Formula  Space group  System  Method  Remark  Result
SiH$_2$I$_2$ adsorbed on Co/Si-terminated CoSi(100) precovered with 3.2 Me-amd per nm²  -  1.56 nm² cell, Me-amd: N,N'-dimethylacetamidinate  RPBE//rev-vdW-DF2  the same calculation in rev-vdW-DF2 missed its lab check on clean surfaces; it may split as it lands; an adsorbate has partly split; an adsorbed state may be short-lived; the layer has a lower arrangement that the search missed; the clean surface's cell may differ in width; it binds differently on the clean surface  shift in adsorption energy vs. the clean surface (positive if weaker) 1.54 eV
zinc selenide (ZnSe)  F$\bar{4}$3m, No. 216  V_Se at the perfect screw dislocation core, Burgers vector 1/2⟨110⟩, line along ⟨110⟩, lowest-energy core found, one defect per 16.0 Å of dislocation line  DFT (r2SCAN)  this method missed its lab check in Si; the core shifts or is rebuilt, so it depends on the defects' spacing  E$_b$ to the dislocation (q = +2, E$_b$ > 0 attractive) 1.30 eV; E$_b$ to the dislocation (q = 0, E$_b$ > 0 attractive) 1.48 eV
H transfer from adsorbed CH$_3$CHCH$_2$ to the Si/Ti-terminated C54-TiSi$_2$(131) surface (unit cell with a < b < c) to give CH$_3$CHCH* and H*  -  -  RPBE//rev-vdW-DF2  not checked against measurements  ΔE$_{rxn}$ (species adsorbed separately) 0.21 eV
OH-terminated α-cristobalite SiO$_2$(101) bearing 4.9 single Si–OH groups per square nanometer  -  adsorbed product of the step O-AlH2(NMe3)* + O3 → O-AlH(NMe3)(OOOH)* (earlier: AlH3(NMe3) binds at O-H and loses H as H2), adsorbed at an areal density of 0.61/nm²  r²SCAN on r²SCAN+rVV10 geometries  the product may have lower forms  ΔE$_{vac}$ (adsorbate-covered minus adsorbate-free surface) -0.92 eV
a-C:H with a hydrogen content of 36 at.% (simulation cell C$_{96}$H$_{54}$)  -  reaction C=C + HBr → C(Br)-CH of one molecule with one C=C bond, at one 1.34 Å bond picked for a low transition state, with the attacked C bonded to 3 C, and the double bond's other C to 1 H and 2 C at angles of 119° and 126° to the bond  r²SCAN on r²SCAN+rVV10 geometries  the same calculation in r2SCAN+rVV10 missed its lab check on reaction energies; the glass is a bond-switching model  energy of reaction from the separated gas molecule and glass, negative when energetically favored -0.26 eV
magnesium-doped germanium (Fd-3m) with a substitutional dopant concentration of 3.4×10²⁰ cm⁻³ (0.781 at.%)  -  periodically doped with neutral impurities, r2SCAN cell parameters from before doping, excluding SOC, CB edge read at the L point  DFT (r2SCAN)  the same calculation in HSE06 missed its lab check; the band edge that is followed isn't the host's outermost in this method  calculated band gap change of the undoped host at the same hole concentration in a jellium background 0.008 eV
4H-SiC(0001) with 1 ML OH (one per top Si)  -  reaction O-H* + InMe3 → O-InMe2* + CH4 (first ligand exchange), 0.98 nm² supercell  r²SCAN+rVV10  on the hexagonally stacked one of this polytype's two terraces  vacuum-referenced highest occupied level of the reacted slab once any volatile product has desorbed -5.82 eV; post-reaction slab LUMO (vs. vacuum, any volatile product removed) -3.05 eV; net change over the step in the simulation cell's out-of-plane dipole (positive outwards, initial surface to final surface, any gas-phase product removed) -0.02 e Å
dmpd (2,4-dimethylpentadienyl) H-loss step Ru(dmpd)2* → Ru(CH$_3$C(CH)CHC(CH$_2$)CH$_3$)(dmpd)* + H* on Ru(0001) precovered with 3.8 NH per nm²  -  1.59 nm² cell, dmpd: 2,4-dimethylpentadienyl  optB88-vdW//rev-vdW-DF2  the same calculation in rev-vdW-DF2 missed its lab check on clean surfaces' barriers  activation energy from the adsorbed reactant 0.23 eV; ΔE$_{TS}$ relative to the clean surface (gas-phase reference for both) 0.62 eV
zinc-blende ZnS  F$\bar{4}$3m, No. 216  Y on the Zn site, Δμ$_i$ = 0 for all elements, relative to the elemental phases  hybrid DFT (HSE06)  a hybrid suits this metal reservoir poorly; not checked against measurements  formation energy with the Fermi level at midgap -1.73 eV; defect charge state q (E$_F$ at midgap) 1 e; formation energy E$_f$ of the defect with charge +1 for a Fermi level at the top of the valence band -3.42 eV
Cr-doped antipolar orthorhombic Pbca Hf$_{0.5}$Zr$_{0.5}$O$_2$ with 18.8% Cr on the cation sites and 4.69% charge-compensating O vacancies on the O sites  -  unstressed, disorder represented by a single Hf$_{13}$Zr$_{13}$Cr$_6$O$_{61}$ quasirandom cell  r²SCAN+rVV10  -  ECN(O) 3.3; mean O bond length 2.101 Å
silicon (Si)  -  complex formed by Zn at a substitutional site and Pt at a substitutional site, charge -1, spin 1/2, about Cs symmetry, nucleus: Si with 3 Si at 2.33 to 2.35 Å and 1 Zn at 2.35 Å, 3.9 Å from the atom with the most spin  PBEsol on HSE06 geometries  sensitive to the k-mesh  spin density integrated over the atom's Voronoi cell 0.026 electrons
beta-Si3N4  P63/m  Tc on Si's site, charge 0, spin 1/2, about Cs symmetry, nucleus: Si with 4 N at 1.70 to 1.74 Å, 3.01 Å from the atom with the most spin, mean of 2 alike  PBEsol on HSE06 geometries  the isotropic part lacks core polarization  Fermi-contact hyperfine coupling a for silicon-29 2.76 MHz; anisotropic part b of the silicon-29 hyperfine interaction (where A∥ = a + 2b) -0.73 MHz
orthorhombic (Pca2_1) Hf$_{0.5}$Zr$_{0.5}$O$_2$(001) ferroelectric capacitor with O-terminated RuO$_2$(100) electrodes at zero bias  -  8 cation planes thick, ordered alloy, rutile RuO2 strained to fit the film, abrupt single-domain model, polarization counted from cubic fluorite, with 1 O removed for each outermost cation at its top interface, at the top electrode  TASK on r²SCAN+rVV10 geometries  the same calculation in r2SCAN+rVV10 missed its lab check; an electrode reconstructed; sensitive to spin; includes any change in the interface's bonding  change in electron Schottky barrier height on polarization reversal (P away from minus toward the electrode) -0.18 eV
a free-standing (111) film of 5 cation layers cut from cubic (Fm-3m) ZrO2  -  with 1 HF taken up on each face per 45 Å² cell  LDA on r²SCAN+rVV10 geometries  not checked against measurements; the film left that phase as it relaxed, and what it became depends on the search; the bare film was held to its symmetry  E$_{ads}$ per HF on the clean slab (negative if exothermic) -2.510 eV
monoclinic hafnium oxide  -  complex formed by Ta on the Hf site and N on the O site, at the O site with 3 Hf neighbors (average distance 2.08 Å), spin moment 1 μB in the +3 charge state and 0 μB in the +2 charge state, with the +3 charge state in a metastable structure  HISS  one charge is never the lowest (negative U); the pair isn't bound at some charges; the host also self-traps holes; such values missed their lab check  vertical emission energy for radiative hole capture at charge state +2 0.41 eV; vertical photoionization energy for hole emission from charge state +3 3.31 eV
Na segregant at the N-terminated Cu(111)/TiN(111) coincidence interface  -  one solute per 0.66 nm² of interface, lattice-matched at 4:3 surface cells with a 30° twist, mismatch strain of -2.4% and -2.4% taken up by TiN  RPBE  the same calculation in r2SCAN missed its lab check; an idealized interface, with no sites tried inside the TiN; the two sides sheared, so it depends on the coverage  Rice-Wang change in work of separation per solute atom, solute on the TiN fracture surface (negative if embrittling) -2.40 eV
Sr-doped wurtzite Zn$_{0.67}$Mg$_{0.33}$O with Sr on 16.7% of cation sites  -  zero stress, single Zn$_{24}$Mg$_{16}$Sr$_8$O$_{48}$ SQS, homogeneous polarization switching via the nonpolar h-BN-like phase  DFT (PBEsol)  the same calculation in r2SCAN+rVV10 missed its lab check; real films switch at far lower fields  forward-switching intrinsic E$_c$, from the steepest gradient of the energy–polarization path 11.5 MV/cm; E$_c$ (intrinsic, max. path slope, backward) 13.0 MV/cm
bare Mo(110)  -  band of the in-plane vibration of H bonded to three Mo (the lower in wavenumber of 2 such; one mode per cell) at the reacting site after the step aniline → NHPh* + H* (aniline dissociates at a bond to H), 1.1 nm² cell  r²SCAN+rVV10  not checked against measurements; the product may have lower forms  per-cell infrared absorption intensity for light polarized normal to the surface 0.5 km/mol
iron (Fe)  Im$\bar{3}$m, No. 229  decohesion at a (100) layer of interstitial hydrogen atoms, hydrogen sheet concentration 3.22/nm², equivalent to 1 in every 4 primitive planar cells, neutral supercell, split at an interlayer distance of 1.39 Å  r²SCAN+rVV10 on rescaled PBEsol geometries  not checked against measurements  peak tensile stress in unrelaxed cleavage, approximated by the stress at PBEsol's peak-stress opening 34.5 GPa
gallium nitride (GaN)  -  interstitial Ti atom, charge state +4  DFT (r2SCAN)  such values missed their lab check  initial-state shift in N 1s core-electron binding energy (ΔCEBE) from its perfect-crystal value, for a single atom 1.8 Å from the defect center 2.37 eV; mean initial-state N 1s binding energy shift of 2 atoms at 2.0 Å from the defect centre, relative to the pristine crystal 2.51 eV; mean initial-state N 1s binding energy shift of 2 atoms at 2.3 Å from the defect centre, relative to the pristine crystal 2.26 eV; initial-state shift in N 1s core-electron binding energy (ΔCEBE) from its perfect-crystal value, for a single atom 2.7 Å from the defect center 1.93 eV; initial-state shift in N 1s core-electron binding energy (ΔCEBE) from its perfect-crystal value, for a single atom 3.7 Å from the defect center 1.40 eV
the aqueous oxidation of the Ga-As bond of Ga(OH)2(H2O)-AsH2 (a cluster model of GaAs) by HO2⁻  -  3 further explicit waters, etchant at 1 mol/L, multistep oxidation  ωB97M-V/SMD//B3LYP-D4  this method missed its lab check; includes the metal's uptake of water; the metal may hold too few waters  relative electronic energy of TS2 (H transfer, separated reactants as zero) -299.9 kJ/mol; electronic energy of the second intermediate relative to the separated reactants (with the bond whole and no new group other than water on the metal after the oxidant has split) -369.0 kJ/mol; E$_{el}$(TS3, Ga–O forming) − E$_{el}$(separated reactants) -341.1 kJ/mol; electronic energy of the third intermediate relative to the separated reactants (with the bond whole and a new group other than water on the metal after the oxidant has split) -345.7 kJ/mol
a Ga vacancy near the interface of SiO2 on GaN(1-100)  -  0.6 Å into the GaN from interface 2, at a site bonded to 3 N + 1 O  hybrid DFT (HSE06)  one site in one model  total spin moment in charge state +3 0.00 Bohr magnetons; nearest N–N spacing across the vacancy for q = +3 1.09 Å
one Co adatom on monolayer WS$_2$ stretched biaxially by 1.5%  -  -  DFT (PBEsol)  the same calculation in r2SCAN+rVV10 missed its lab check on barriers  activation energy for adatom hopping along the easiest direction 0.936 eV
gaseous Fe(allyl)2  -  name: bis(allyl)iron  ωB97M-V//ωB97X-D3(BJ)  not checked against measurements; unsure, as CCSD(T) disagrees  adiabatic ionization energy (AIE) including structural rearrangement of the cation 6.28 eV
Al,Cl-codoped monoclinic ZrO$_2$ (P21/c) with Al on 6.25% of cation sites and Cl on 3.12% of anion sites  -  unstressed, disorder represented by a single Zr$_{30}$Al$_2$O$_{62}$Cl$_2$ quasirandom cell  DFT (PBEsol)  -  tr(ε^S)/3 (static, relative) 20.5; smallest principal component of the clamped static dielectric tensor 17.5; middle principal static relative permittivity at fixed strain 21.0; largest principal static dielectric constant at fixed strain 23.0
C_O-H complex near the a-HfO$_2$/a-InGa$_3$Zn$_2$O$_8$ interface  -  at a depth of 1.9 Å in amorphous InGa$_3$Zn$_2$O$_8$ from interface 1  hybrid DFT (HSE06)  one site in one model  total spin moment in charge state 0 1 Bohr magnetons; maximum Hirshfeld spin moment on a single atom (C), charge state 0 0.51 Bohr magnetons
alpha-Al2O3  R-3c  Rh on Al's site, charge -1, spin 1/2, about C1 symmetry  hybrid DFT (HSE06)  -  total spin population on the Al atoms 0.00 electrons; total spin population on the O atoms 0.23 electrons; total spin population on the Rh atoms 0.77 electrons
aqueous Hf-O scission with F⁻ as the etching species (HfF$_3$-OHf(OH)$_3$ cluster for HfO$_2$)  -  microsolvated by 3 extra waters, 1 mol/L etchant, metal binds the entering ligand first  ωB97M-V/C-PCM//B3LYP-D4  this method missed its lab check; the metal has fewer neighbors than in many solids, so may react far more easily than its film; the metal may hold too few waters; ωB97M-V's barriers on metals are below measured ones; forms with a further bridge, which can be much lower, were left out  ΔG‡ at 25 °C (maximum rise in G from the reactants or any prior minimum) 81.3 kJ/mol; log10(k$_{Eyring}$/s⁻¹) per bond at 25 °C with 1 mol/L etchant -1.5
cubic yttrium oxide  -  Al on the Y site, charge -1, spin 1/2, on the Y site with 6 O at a mean 2.28 Å, about C1 symmetry, nucleus: O with 4 Y at 2.21 to 2.28 Å, 4.14 Å from the atom with the most spin  hybrid DFT (HSE06)  -  a$_{iso}$(¹⁷O) -14.9 MHz; uniaxial hyperfine constant b of the oxygen-17 nucleus (A∥ = a + 2b) -2.96 MHz; spin density integrated over the atom's Voronoi cell 0.063 electrons; s-orbital spin population in the atom's PAW sphere 0.002 electrons; p-orbital spin population in the atom's PAW sphere 0.011 electrons
transition state of the gas-phase protolysis Ni(EtCp)2 + CH3OH → Ni(CH3O)(EtCp) + EtCpH  -  triplet path; EtCpH: 1-ethylcyclopentadiene  ωB97X-D3(BJ)  -  imaginary frequency ν‡ (absolute value) 790 cm^-1; total Hirshfeld charge of the reactant 1 fragment 0.13 e; sum of atomic spin populations over the first reactant 1.91
pair of neutral Os and Hg atoms in vacuum  -  lowest-energy state found, with respect to the isolated atoms  scalar-relativistic PBE0  not checked against measurements; lacks spin-orbit coupling, which matters here  E$_{int}$ at R = 1.2 Å 137.9 eV; E$_{int}$ at R = 1.3 Å 90.06 eV; E$_{int}$ at R = 1.4 Å 59.44 eV; E$_{int}$ at R = 1.5 Å 39.56 eV; E$_{int}$ at R = 1.6 Å 26.54 eV; E$_{int}$ at R = 1.8 Å 11.46 eV
gas-phase protolysis MgCp2 + CH3OH → Mg(CH3O)Cp + CpH  -  -  ωB97X-D3(BJ)  -  length of the newly formed Mg–O bond in the first product 1.77 Å; BO_Mayer(Mg–O) of the new bond in product 1 0.80; Hirshfeld charge q(Mg) in the first product 0.61 e; newly formed H–C bond distance in product 2 1.11 Å; H-C Mayer BO (bond formed, product 2) 0.92